Computed values

crystal	system	method	remark	result
gaseous SiCl2(NCMe)	name: (acetonitrile)dichlorosilicon	B2GP-PLYP-D3(BJ)//ωB97X-D3(BJ)	not checked against measurements	first vertical ionization energy 8.21 eV; adiabatic IP 7.32 eV; adiabatic EA with the anion optimized to a complex of weakly interacting fragments 1.23 eV; vertical detachment energy of the anion (weakly bound fragments) 1.89 eV
gaseous InH(NH2)	name: amidohydridoindium	ωB97M-V//ωB97X-D3(BJ)	not checked against measurements	first vertical ionization energy 7.74 eV; EA (vertical) 1.05 eV
gaseous Sn(OH)(Me-amd)	name: (N,N'-dimethylacetamidinato)(hydroxo)tin	r2SCAN-D4//ωB97X-D3(BJ)	not checked against measurements	first vertical ionization energy 7.71 eV; adiabatic IP 7.23 eV; adiabatic electron affinity (rearranged anion) 0.29 eV; VDE of the rearranged anion 1.34 eV
gaseous SiHFI2	name: fluorodiiodosilane	ωB97M-V//ωB97X-D3(BJ)	-	first vertical ionization energy 9.80 eV; adiabatic IP 9.53 eV
gaseous AsH(NHMe)2	name: bis(methylamino)arsine	B2GP-PLYP-D3(BJ)//ωB97X-D3(BJ)	not checked against measurements	first vertical ionization energy 8.47 eV; adiabatic IP 7.87 eV
gaseous Sn(O2CH)	name: (formato)tin	r2SCAN-D4//ωB97X-D3(BJ)	not checked against measurements	first vertical ionization energy 7.11 eV; adiabatic IP 7.02 eV; EA (vertical) 0.61 eV; adiabatic electron affinity (rearranged anion) 1.05 eV; VDE of the rearranged anion 1.64 eV
gaseous SiI3	name: triiodosilyl radical	r2SCAN-D4//ωB97X-D3(BJ)	not checked against measurements	first vertical ionization energy 7.99 eV; EA (vertical) 2.15 eV; electron affinity (adiabatic) 3.04 eV; anion VDE 3.46 eV
gaseous GaBr	name: gallium monobromide	PBE0-D3(BJ)//ωB97X-D3(BJ)	-	first vertical ionization energy 9.55 eV